{"formula": "α-cristobalite SiO2(101) with 4.9 single silanols per nm²", "case": "band of the O-H stretch of weakly hydrogen-bonded OH bonded to Si (the lower in wavenumber of 2 such; one mode per cell) at the reacting site after the step O-SiMe3* + [AlMe2(OiPr)]2 → O-Al2Me3(OiPr)2* + SiMe4 (earlier: SiMe3(NMe2) binds at O-H and loses NMe2 as HNMe2), 1.6 nm² cell", "xc": "r2SCAN+rVV10", "remark": "such values missed their lab check in r2SCAN+rVV10; the product may have lower forms", "harmonic normal-mode frequency [cm⁻¹]": 3712, "harmonic wavenumber with deuterium substituted for hydrogen [cm⁻¹]": 2703}